Simulation summary

Q: What does r²SCAN give for Ir2LaScTi (space group I-4m2)?
A: The imaginary part of the interband dielectric function at 3 eV is 18 and the imaginary part of the interband dielectric function at 5 eV is 12.

Task: estimate the r²SCAN result for CSnTi3 (space group Cmcm).
Answer: imaginary part of the interband dielectric function at 0.5 eV 54, imaginary part of the interband dielectric function at 0.75 eV 27, imaginary part of the interband dielectric function at 1 eV 23, imaginary part of the interband dielectric function at 1.25 eV 23, imaginary part of the interband dielectric function at 1.5 eV 21 and imaginary part of the interband dielectric function at 2 eV 15

Q: What does r²SCAN give for Rh6ScTi5 (space group Cmmm)?
A: The electric field gradient V_zz at Sc is -1.51 ×10²¹ V/m², the asymmetry parameter η of the Sc EFG tensor is 0.24, the Sc quadrupolar coupling magnitude is 8.03 MHz and the highest pure quadrupole resonance frequency of scandium is 1.71 MHz.

Task: estimate the r2SCAN+rVV10 result for HgI6U (space group P-1).
Answer: CBM effective mass 48.00 m_0

Task: estimate the r2SCAN+U result for NiHfTeO6 (space group P-31c).
Answer: calculated smallest direct band-gap energy E_g,dir 3.34 eV and calculated E_g (with SOC) 3.15 eV

Q: What does r²SCAN give for La2Pd3Cu (space group Pmm2)?
A: The cell volume per atom is 22.1 Å3/atom.

Task: estimate the r²SCAN result for Au3CaLa2 (space group Cmmm).
Answer: L* 83, a* value -9, yellowness (b*) 22 and C* 24

Task: estimate the r²SCAN result for Al3Au4Mg (space group I4/mmm).
Answer: per-atom electron population of the occupied Au(5d) states 9.6, centre of gravity of the occupied Au 5d states with respect to the Fermi energy -5.90 eV, per-atom electron population of the occupied Al(3p) states 2.6 and centre of gravity of the occupied Al 3p states with respect to the Fermi energy -4.83 eV

Task: estimate the r2SCAN+rVV10 result for GeK2Te4Th (space group P2/m).
Answer: mean Bader basin volume V_Bader of K 22.6 Å3, mean Bader basin volume V_Bader of Th 24.2 Å3, mean Bader basin volume V_Bader of Ge 21.2 Å3 and mean Bader basin volume V_Bader of Te 48.2 Å3

Q: What does r²SCAN give for Ba8Pd2Pt (space group C2/m)?
A: The per-atom electron population of the occupied Ba(5p) states is 6.0, the centre of gravity of the occupied Ba 5p states with respect to the Fermi energy is -14.43 eV, the per-atom electron population of the occupied Pd(4d) states is 9.7, the centre of gravity of the occupied Pd 4d states with respect to the Fermi energy is -2.75 eV, the per-atom electron population of the occupied Pt(5d) states is 9.5 and the centre of gravity of the occupied Pt 5d states with respect to the Fermi energy is -3.09 eV.

Task: estimate the r2SCAN+rVV10 result for As2AuSn4 (space group P-1).
Answer: imaginary part of the interband dielectric function at 3 eV 15 and imaginary part of the interband dielectric function at 5 eV 5.9

Q: What does HSE06 give for Br9C2Pr5 (space group P2_1/c) (remark: 4f levels left out)?
A: The calculated smallest direct band-gap energy E_g,dir is 2.14 eV.